{"compound": "SnO", "space_group": "R3, no. 146", "system": "(01-12)-oriented surface", "method": "r2SCAN+rVV10", "surface energy [J/m2]": 0.62}
{"compound": "TiP2O7", "space_group": "Pc, no. 7", "system": "(001)-oriented surface", "method": "r2SCAN+rVV10", "surface energy [J/m2]": 0.82}
{"compound": "Ta3Nb3V2Ir8Ge8", "space_group": "Pmm2", "system": "(104) surface", "method": "r2SCAN", "remark": "may be polar", "surface energy [J/m2]": 2.12}
{"compound": "Hf3RbCs2Ge3SbO16", "space_group": "Cc, no. 9", "system": "(010)-oriented surface", "method": "r2SCAN", "surface energy [J/m2]": 1.12}
{"compound": "Co17P8", "space_group": "Fm-3m, no. 225", "system": "(100)-oriented surface", "method": "r2SCAN", "surface energy [J/m2]": 2.15}
{"compound": "AlAsO4", "space_group": "I4_1md, no. 109", "system": "(110)-oriented surface", "method": "r2SCAN", "surface energy [J/m2]": 1.09}
{"compound": "ZnPd3", "space_group": "P4/mmm, no. 123", "system": "(102)-oriented surface", "method": "LDA", "surface energy [J/m2]": 1.77}
{"compound": "Bi2SnMg4Ca", "space_group": "P6_3/mmc, no. 194", "system": "(0001)-oriented surface", "method": "r2SCAN", "surface energy [J/m2]": 0.56}
{"compound": "chalcopyrite ZnGeSb2", "space_group": "I-42d", "system": "(001) surface", "method": "r2SCAN+rVV10", "remark": "may be polar", "surface energy [J/m2]": 0.77}
{"compound": "La3CdRh4O14", "space_group": "C2", "system": "(010) surface", "method": "r2SCAN", "surface energy [J/m2]": 1.21}
{"compound": "Hf2O", "space_group": "P-3m1, no. 164", "system": "(0001)-oriented surface", "method": "PBEsol", "surface energy [J/m2]": 1.24}
{"compound": "Ga3RhRu3Nb", "space_group": "R-3m, no. 166", "system": "(11-20)-oriented surface", "method": "PBEsol", "surface energy [J/m2]": 2.08}